DFT results

With HSE06, we obtain for a Si vacancy with added 3 H near the interface of nitrided SiO2 on 4H-SiC(11-20) (2.2 Å into the 4H-SiC from interface 1) (remark: one site in one model; the defect moves or rebonds away from this site; not checked against measurements) a binding energy (positive if bound) relative to 3 free H atoms (Fermi level at the VBM of 4H-SiC) of 9.41 eV.
Calculations on In vacancy with 3 added H atoms near the amorphous HfO2/amorphous In2O3 interface (3.0 Å into the amorphous In2O3 from interface 1) with HISS (remark: one site in one model; includes a wider rearrangement of the stack; an unsure charge correction; not checked against measurements) yield an Eb relative to 3 free H atoms (positive if bound), EF at the VBM of a-In2O3 of 19.61 eV and a binding energy of 3 H relative to free atoms (positive = bound), with the Fermi level at midgap of amorphous In2O3 of 14.76 eV.
Calculations on a Ga vacancy with added 3 H near the interface of pseudomorphic Al0.25Ga0.75N on GaN(0001) (4.2 Å into the Al0.25Ga0.75N from interface 1, the Ga face, (0001), of GaN against Al0.25Ga0.75N) with HSE06 (remark: one site in one model; a broken-symmetry spin state; not checked against measurements) yield a passivation energy gain relative to 3 free H atoms (positive = bound), for charge +1 both with and without the added atoms of 13.99 eV.